Calculated properties

With collision-limit rate theory on PBE0-D3(BJ)//ωB97X-D3(BJ), we obtain for the gas-phase protolysis Cu(P(CH3)3)(acac) + CH3OH → Cu(P(CH3)3)(CH3O) + Hacac (Hacac: acetylacetone (enol), acac: acetylacetonate) (remark: the same calculation in ωB97M-V missed its lab check on rates; no saddle was found, and the real rate may be far lower) a log10 of an upper limit on the rate constant (cm³ molecule⁻¹ s⁻¹) at 100 °C in the high-pressure limit of -19.3, a log10 of an upper limit on the rate constant (cm³ molecule⁻¹ s⁻¹) at 200 °C in the high-pressure limit of -17.0, a log10 of an upper limit on the rate constant (cm³ molecule⁻¹ s⁻¹) at 300 °C in the high-pressure limit of -15.4 and a log10 of an upper limit on the rate constant (cm³ molecule⁻¹ s⁻¹) at 400 °C in the high-pressure limit of -14.3.
Calculations on the protonolysis reaction Hf(CH3O)4(g) + HCOOH(g) → Hf(CH3O)3(HCOO)(g) + CH3OH(g) with collision theory for hard spheres 5 Å across (remark: not checked against measurements; no saddle was found, and the real rate may be far lower) yield a log10 of an upper limit on the rate constant (cm³ molecule⁻¹ s⁻¹) at 100 °C in the high-pressure limit of -9.5, a log10 of an upper limit on the rate constant (cm³ molecule⁻¹ s⁻¹) at 200 °C in the high-pressure limit of -9.4, a log10 of an upper limit on the rate constant (cm³ molecule⁻¹ s⁻¹) at 300 °C in the high-pressure limit of -9.4 and a log10 of an upper limit on the rate constant (cm³ molecule⁻¹ s⁻¹) at 400 °C in the high-pressure limit of -9.3.
With collision-limit rate theory on PBE0-D3(BJ)//ωB97X-D3(BJ), we obtain for the vapor-phase conversion of TiHCl3 and AlH3 into TiH2Cl2 and AlH2Cl by exchange of ligands (remark: not checked against measurements; no saddle was found, and the real rate may be far lower) a log10 of an upper limit on the rate constant (cm³ molecule⁻¹ s⁻¹) at 100 °C in the high-pressure limit of -13.4, a log10 of an upper limit on the rate constant (cm³ molecule⁻¹ s⁻¹) at 200 °C in the high-pressure limit of -12.3, a log10 of an upper limit on the rate constant (cm³ molecule⁻¹ s⁻¹) at 300 °C in the high-pressure limit of -11.5 and a log10 of an upper limit on the rate constant (cm³ molecule⁻¹ s⁻¹) at 400 °C in the high-pressure limit of -11.0.
Calculations on the gas-phase protolysis ScCl3 + CH3SH → Sc(CH3S)Cl2 + HCl with collision-limit rate theory on PW6B95-D3(BJ)//ωB97X-D3(BJ) (remark: the same calculation in ωB97M-V missed its lab check on rates; no saddle was found, and the real rate may be far lower) yield a log10 of an upper limit on the rate constant (cm³ molecule⁻¹ s⁻¹) at 100 °C in the high-pressure limit of -19.7, a log10 of an upper limit on the rate constant (cm³ molecule⁻¹ s⁻¹) at 200 °C in the high-pressure limit of -17.6, a log10 of an upper limit on the rate constant (cm³ molecule⁻¹ s⁻¹) at 300 °C in the high-pressure limit of -16.2 and a log10 of an upper limit on the rate constant (cm³ molecule⁻¹ s⁻¹) at 400 °C in the high-pressure limit of -15.2.